Simulation summary

HF/GaN(10-10) adsorption system with a bare substrate, coverage 1.01 per nm², reacted: split into F (on Ga) and H (on N), 1 F-H bond opened | r2SCAN+rVV10 | shortest F-Ga bond length between adsorbate and surface 1.77 angstrom | shortest H-N bond length between adsorbate and surface 1.02 angstrom